Simulation summary

Calculations on Sc substituting for Ca in CaMgSb (space group I4/mmm) (1 in 18) with r2SCAN+SOC (remark: doubtful: it includes the strain energy of another functional's geometry) yield a ΔE_sub of 0.59 eV.
Calculations on the (110) surface plane of RhPdZnAl (space group P4mm) (4.3 Å slab) with DFT (LDA) (remark: doubtful: it includes the strain energy of another functional's geometry) yield a surface energy per unit area of 1.94 J m-2.
With DFT-PBEsol, we obtain for the (001) surface of InGaS2 (space group C2/c) (11.9 Å film) a surface energy per unit area of 0.48 J m-2.
With rVV10, we obtain for BiAs₃S₆ (space group P2₁/m) (remark: without LO-TO splitting) a top zone-centre optical mode of 332 cm⁻¹.
With HISS, we obtain for Al substituting for Ge (10-fold site) in LaGe₅ (space group Immm) (on 1 of 20 sublattice sites) a density of states within about 0.4 eV of the Fermi energy of 0.325 states/eV per atom.
Calculations on the (100) surface of AgAlO2 (space group Pna21) (13.4 Å film) with HISS+SOC yield an IP of 6.50 eV.
Calculations on Mg₃RhPt₂ (space group P3̄m1) with DFT-PBEsol yield a density of states within about 0.4 eV of the Fermi energy of 0.244 states/eV per atom, a GH of 65.58 GPa, a modulus of elasticity (Hill average) of 169.2 GPa, a c11 of 235.7 GPa, a c12 of 91.61 GPa and a c13 of 75.06 GPa.
Calculations on the (001) surface plane of gamma-MoNi₃ (13.2 Å slab) with DFT-HSE06 (remark: doubtful: it includes the strain energy of another functional's geometry) yield a surface energy per unit area of 2.88 J m-2.
Calculations on the (110) surface of WRu2Si (space group P4/mmm) (4.0 Å film) with DFT-HSE06 yield a theoretical energy band gap of 0.00 eV.
With M08-SO, we obtain for a neutral Fe vacancy in Sr2RuFeO6 (space group C2/m) (40-atom cell) a total spin moment per cell of 24 Bohr magnetons and a highest spin moment of any atom of 4.343 Bohr magnetons.
With PET-MAD-S 1.6+D3(BJ) (machine-learned potential), we obtain for Fr2NaAsBr6 (space group Fm-3m) a GH of 12.88 GPa, a modulus of elasticity (Hill average) of 32.79 GPa, a c11 of 47.11 GPa, a c12 of 12.63 GPa, a c44 of 10.58 GPa and a VRH Poisson's ratio of 0.273.
Calculations on CoNiAs (space group Pnma) with MACE-MPA-0 (machine-learned potential) yield a softest optical mode frequency at q = 0 (negative if unstable) of 71.09 cm⁻¹.
With DFT (LDA), we obtain for the (100) surface of Sr2Ca2SbBiO (space group I4mm) (7.1 Å film) an electron work function of 2.79 eV.
With DFT-PBEsol, we obtain for As substituting for Ge in ilmenite-type MgGeO3 (space group R-3) (1 in 8) a total spin moment per cell of 0.995 Bohr magnetons and a highest spin moment of any atom of 0.182 Bohr magnetons.
Calculations on the (110) surface plane of Cs₂SrSn₂S₄ (space group C2/m) (7.9 Å slab) with DFT-HSE06 yield a surface energy per unit area of 0.14 J m-2.
Calculations on zinc(II) selenide (ZnSe) (space group R3m) with HSEsol yield a theoretical minimum direct band gap of 2.319 eV. Experiment gives ZnSe (sphalerite, F-43m) a band gap of 2.58 eV (at Γ).